Computed values

orthorhombic GeHo2MgO6 in Pca21, (100) surface plane; band alignment (HSE06, as a correction to r2SCAN); limiting energy barrier from GaAs at the lowest-energy facet with the HSE06 hybrid functional: 1.61 eV